{"formula": "orthorhombic Sb2Se3", "case": "point defect Si_Se, substitutional on Wyckoff letter c (multiplicity 4), antimony coordination number 3, mean neighbour distance 2.87 Å", "xc": "DD-RSH-CAM", "distance from the Si atom to its nearest neighbour, Se (charge +4) [Å]": 2.27, "displacement of the Si atom from the lattice site (charge +4) [Å]": 1.31, "distance from the Si atom to its nearest neighbour, Se (charge +2) [Å]": 2.31, "displacement of the Si atom from the lattice site (charge +2) [Å]": 0.65, "distance from the Si atom to its nearest neighbour, Se (charge 0) [Å]": 2.43, "displacement of the Si atom from the lattice site (charge 0) [Å]": 0.81}